{"compound": "rhombohedral AuGaSe2", "space_group": "R-3m", "method": "M06-SX", "calculated lowest direct band-gap energy E_dir [eV]": 1.440}
{"compound": "rhombohedral Al2PSb", "space_group": "R3m", "system": "pressurized to 1 GPa", "method": "MVS", "calculated lowest direct band-gap energy E_dir [eV]": 1.419}
{"compound": "cubic MgPt6Zn", "space_group": "Fm-3m", "method": "SG4", "G_Hill [GPa]": 93.90, "Young's modulus (Voigt–Reuss–Hill average) [GPa]": 248.5, "single-crystal elastic constant C11 [GPa]": 314.6, "single-crystal elastic constant C12 [GPa]": 194.0, "single-crystal elastic constant C44 [GPa]": 126.4, "Poisson's ratio ν_H in the Hill approximation": 0.323}
{"compound": "trigonal ZrN2O6F2", "space_group": "P-3m1", "method": "rVV10", "cell volume per atom [Å³ per atom]": 11.9}
{"compound": "Si3GeC6", "space_group": "Cm", "system": "+0.75% biaxial strain in the (100) plane", "method": "PET-MAD-S 1.6 (machine-learned potential)", "remark": "without LO-TO splitting", "highest phonon wavenumber at q = 0 (without LO–TO splitting) [cm⁻¹]": 971}
{"compound": "tetragonal CaRuGa2", "space_group": "P4/mmm", "method": "HSE12+SOC", "cell volume per atom [Å³ per atom]": 17.8}
{"compound": "monoclinic Sr2Y2O5", "space_group": "C2/m", "method": "HSE06", "lowest optical-branch frequency at the BZ center (negative for an imaginary mode) [cm⁻¹]": 104.8}
{"compound": "hexagonal ScHf3Zr2", "space_group": "P-62m", "method": "PBEsol", "E_f [eV atom⁻¹]": -0.02}
{"compound": "NaRbK2OI2", "space_group": "I4mm", "method": "SCAN+rVV10", "electron effective mass [m_0]": 0.35}
{"compound": "MgAg2", "space_group": "C2/c", "method": "PBEsol", "cell volume per atom [Å³ per atom]": 17.2}
{"compound": "trigonal Sc3Ag2", "space_group": "P-3m1", "method": "PET-OMat-S (machine-learned potential)", "bulk modulus B [GPa]": 66}
{"compound": "cubic MnFe7", "space_group": "Fm-3m", "method": "TPSS", "net spin moment [μ_B/atom]": 2.73}
{"compound": "tetragonal TaCu5Al4", "space_group": "P4/mmm", "method": "r²SCAN", "DOS within ~0.2 eV of E_F [states/eV per atom]": 0.247}
{"compound": "orthorhombic GaH3 (gallane)", "space_group": "Immm", "method": "optB88-vdW", "E_f [eV atom⁻¹]": 0.27}
{"compound": "tetragonal Y6Zn2AlIn3", "space_group": "I4mm", "method": "LDA", "remark": "doubtful: it includes the strain energy of another functional's geometry", "E_f [eV atom⁻¹]": -0.48}
{"compound": "cubic Zr3VRu4", "space_group": "Im-3m", "method": "LDA (VWN)", "DOS within ~0.4 eV of E_F [states/eV per atom]": 1.003, "spin polarization P close to the Fermi level [%]": 23.08, "largest atomic spin magnetic moment [μB]": 0.524}